DFT results

[r²SCAN+rVV10] rhombohedral Bi2Te3, substitutional Ni on the Bi site (Ni_{Bi}): Q_Bader(Ni), q = +1 = 0.26 e, Q_Bader(Ni), q = 0 = 0.37 e, Q_Bader(Ni), q = -1 = 0.50 e